Task: estimate the transition-state theory on rev-vdW-DF2//r²SCAN+rVV10 result for the reaction [C2H5O]* + Hf(NMe2)4 → NMe2* + [C2H5O]Hf(NMe2)3 (Hf(NMe2)4 = tetrakis(dimethylamido)hafnium) at a full inhibitor layer of ethanol (bound by EtOH → C2H5O* + ½ H2; 5.9 per nm²) on Mo (110), bare (10 Pa gas pressure, 1.54 nm² cell) (remark: not checked against measurements; an unconfirmed saddle; the separated products may be too high; with estimated vibrations).
Answer: log10 of the net rate per site in s⁻¹, ignoring competing reactions (150 °C) -28.8, log10 of the net rate per site in s⁻¹, ignoring competing reactions (250 °C) -24.5 and log10 of the net rate per site in s⁻¹, ignoring competing reactions (350 °C) -21.5

Task: estimate the transition-state theory on optB88-vdW//r²SCAN+rVV10 result for the reaction Ru(chd)(CO)3 → Ru(chd)(CO)2* + CO* (Ru(chd)(CO)3 = tricarbonyl(1,3-cyclohexadiene)ruthenium) at a full inhibitor layer of bis(dimethylamino)dimethylsilane (bound by SiMe2(NMe2)2 → SiC4H12N* + C2H6N*; 1.1 per nm²), less one molecule per cell, on clean TiN(100) surface (10 Pa gas pressure, 1.78 nm² cell) (remark: not checked against measurements; no saddle was found; the product can fall back, so it assumes a further step that takes 1 s; the products lie above the transition state; with estimated vibrations).
Answer: log10 of the net rate per site in s⁻¹, ignoring competing reactions (150 °C) -9.7, log10 of the net rate per site in s⁻¹, ignoring competing reactions (250 °C) -10.8 and log10 of the net rate per site in s⁻¹, ignoring competing reactions (350 °C) -11.5

Task: estimate the transition-state theory on r²SCAN+rVV10 result for the reaction Mo(CO)6 → Mo(CO)5* + CO* at a full inhibitor layer of 2,2,6,6-tetramethyl-3,5-heptanedione (enol) (bound by Hthd → C11H19O2* + ½ H2; 1.3 per nm²), less one molecule per cell, on W (110), bare (10 Pa gas pressure, 1.48 nm² cell) (remark: not checked against measurements; an upper limit; with estimated vibrations).
Answer: log10 of the net rate per site in s⁻¹, ignoring competing reactions (150 °C) 4.2, log10 of the net rate per site in s⁻¹, ignoring competing reactions (250 °C) 4.2 and log10 of the net rate per site in s⁻¹, ignoring competing reactions (350 °C) 4.1

Q: What does transition-state theory on optB88-vdW//r²SCAN+rVV10 give for the reaction SiH3(NiPr2) → SiH2(NiPr2)* + H* (SiH3(NiPr2) = (diisopropylamino)silane) at a full inhibitor layer of aniline (bound by aniline → C6H6N* + ½ H2; 1.9 per nm²), less one molecule per cell, on Ru (0001), bare (10 Pa gas pressure, 1.57 nm² cell) (remark: not checked against measurements; an upper limit; other bonds change too; with estimated vibrations)?
A: The log10 of the net rate per site in s⁻¹, ignoring competing reactions (150 °C) is 4.3, the log10 of the net rate per site in s⁻¹, ignoring competing reactions (250 °C) is 4.3 and the log10 of the net rate per site in s⁻¹, ignoring competing reactions (350 °C) is 4.3.

Task: estimate the transition-state theory on HSE06-D3(BJ)//r²SCAN+rVV10 result for the reaction [C2H5O]* + MoO2Cl2 → Cl* + [C2H5O]MoO2Cl at a full inhibitor layer of ethanol (bound by EtOH + OH* → C2H5O* + H2O; 4.7 per nm²) on amorphous Ta2O5 surface with an OH density of 4.7 nm⁻² (10 Pa gas pressure, 1.27 nm² cell) (remark: not checked against measurements; from a constrained structure, not a true saddle; one patch of a glass that a learned potential made; the adsorbed product is only the whole precursor, with a bridging ligand; the products lie above the transition state; the slab has a lower form; with estimated vibrations).
Answer: log10 of the net rate per site in s⁻¹, ignoring competing reactions (250 °C) 3.5, log10 of the net rate per site in s⁻¹, ignoring competing reactions (400 °C) 2.5 and log10 of the net rate per site in s⁻¹, ignoring competing reactions (550 °C) 1.8

Q: What does transition-state theory on optB88-vdW//r²SCAN+rVV10 give for the reaction [C4H9O3P]H* + MoO2Cl2 → [C4H9O3P]MoO2Cl* + HCl at a full inhibitor layer of butylphosphonic acid (bound by BuPO3H2 + OH* → PC4H10O3* + H2O; 3.3 per nm²) on amorphous HfO2 with 6.7 OH per nm² (1.19 nm² cell, gas at 10 Pa) (remark: not checked against measurements; an unconfirmed saddle; one patch of a glass that a learned potential made; the separated products may be too high; with estimated vibrations)?
A: The log10 of the net rate per site in s⁻¹, ignoring competing reactions (250 °C) is -1.4, the log10 of the net rate per site in s⁻¹, ignoring competing reactions (400 °C) is -1.2 and the log10 of the net rate per site in s⁻¹, ignoring competing reactions (550 °C) is -1.1.

Q: What does transition-state theory on r²SCAN+rVV10 give for the reaction Ru(C6H6)(chd) → C12H13Ru* + H* (by C-H scission; Ru(C6H6)(chd) = (benzene)(1,3-cyclohexadiene)ruthenium) on Pt (111), bare (10 Pa gas pressure, 1.07 nm² cell) (remark: this method missed its lab check on sticking probabilities; a lower, reacted state exists; its electronic state is in doubt; the saddle may be that of another motion)?
A: The log10 of the net rate per site in s⁻¹, ignoring competing reactions (150 °C) is 4.2, the log10 of the net rate per site in s⁻¹, ignoring competing reactions (250 °C) is 4.2, the log10 of the net rate per site in s⁻¹, ignoring competing reactions (350 °C) is 4.1 and the log10 of the net rate per site in s⁻¹, ignoring competing reactions (450 °C) is 4.1.

Task: estimate the transition-state theory on rev-vdW-DF2//r²SCAN+rVV10 result for the reaction C4H10O3P* + H2 → BuPO3H2 + H* at a full inhibitor layer of butylphosphonic acid (bound by BuPO3H2 + OH* → PC4H10O3* + H2O; 5.4 per nm²) on amorphous Al2O3 surface with an OH density of 7.2 nm⁻² (10 Pa gas pressure, 1.11 nm² cell) (remark: r2SCAN+rVV10 missed its lab check on layers' densities and losses; a higher saddle may lie on the way; one patch of a glass that a learned potential made; other bonds change too; the loss may only thin the layer; the reference surface relaxed to a lower form; the slab has a lower form).
Answer: log10 of the net rate per site in s⁻¹, ignoring competing reactions (150 °C) -18.7, log10 of the net rate per site in s⁻¹, ignoring competing reactions (250 °C) -14.6, log10 of the net rate per site in s⁻¹, ignoring competing reactions (350 °C) -11.8 and log10 of the net rate per site in s⁻¹, ignoring competing reactions (450 °C) -9.8